Crystal; Space group; System; Theory; Remark; Electron effective mass [electron masses]
Ge3Si13; Cm, no. 8; under uniaxial strain of -1% in the [100] direction; DFT-PBE; doubtful; 0.28
CsRbCl2; P4/mmm, no. 123; -; rSCAN; -; 0.39
α-NaMnO2; -; -; DFT-PBEsol; -; 2.77
inverse spinel Mg2SnO4; Imma; +1.5% shear strain between [010] and [001]; LAK; -; 0.32
GeBi2Sb2Te7; P-3m1, no. 164; -; rev-vdW-DF2; doubtful: the gap is so narrow that the bands may be inverted; 0.10
MgCdPb2O4; I4mm; -; r2SCAN+rVV10; -; 0.38
ZrPtS4; P2/c, no. 13; at p = 4 GPa; r2SCAN+D3(BJ)-ATM; -; 0.90
Ge3Si3N8; R3, no. 146; -; DFT (LDA); -; 0.37
Na2ZnSiO4; Pc, no. 7; (001) plane strained biaxially by +2.4%; revPBE; -; 0.43
HfTi2Ni3Sn3; Imm2, no. 44; under uniaxial strain of +0.8% in the [001] direction; DFT-PBE; doubtful; 0.70
Cu2GaAlO4; P-3m1, no. 164; +1% strain along the [11-20] axis, no transverse cell relaxation; DFT-PBEsol; -; 0.54
CdScInO4; R3m; +1.5% uniaxial strain along [0001]; DFT-r2SCAN; -; 0.27
Al3InN4; Pm-3m, no. 221; -; DFT-PBE; -; 0.36
HfZrSi2O8; I-4m2, no. 119; (110) plane strained biaxially by -4.5%; DFT-r2SCAN; -; 1.74
CaCO3; Pnma, no. 62; (001) plane strained biaxially by +1.6%; DFT-PBEsol; doubtful: the differences between the cells may be largely numerical noise or rounding; 1.38
WMoTe4; P-3m1; -; DFT (LDA); -; 0.49
Al4TeSe2S; P3m1, no. 156; in the unit cell of Ga4TeSe2S; PBE+D3(BJ); -; 0.43
GeBi2P2I2; R-3m; on the lattice of GeBi2As2I2; rev-vdW-DF2; doubtful: the gap is so narrow that the bands may be inverted; 0.21
LaBiAl2O6; P-3m1, no. 164; -; DFT-PBE; -; 0.47
BeTe; F-43m; -; GLLB-SC; -; 0.36
Pb2ZnF6; I4/mmm, no. 139; -; rVV10; -; 0.83
Al3As2Sb; I-4m2; -1.5% uniaxial strain along [001]; PBE+D3(BJ); doubtful; 0.16
wurtzite MgS; P63mc; -; DFT-PBEsol; -; 0.25
TiSiO4; P-3m1, no. 164; at p = 2 GPa; DFT-r2SCAN; -; 1.28
Ga5Al3N8; P3m1, no. 156; in the unit cell of In5Al3N8; DFT-PBE; -; 0.11
tetragonal Mg2TiO4; -; (001) plane strained biaxially by -3%; DFT-PBE; -; 3.11
HfZr3O8; I-42m, no. 121; at p = 6 GPa; DFT-r2SCAN; -; 0.84
BaSnS2; P21/c, no. 14; -; DFT (LDA); -; 0.35
SnGe4STe4; R3m, no. 160; -; DFT (LDA); -; 0.26
Ca4SbB3O10; Cm; -; PBE+D3; -; 0.88
In3BP4; P-43m, no. 215; -; MS2; -; 0.27
TiF2Cl2; Cmmm, no. 65; +1% (010) biaxial strain, out-of-plane dimension fixed; r2SCAN+D3(BJ); doubtful; 1.55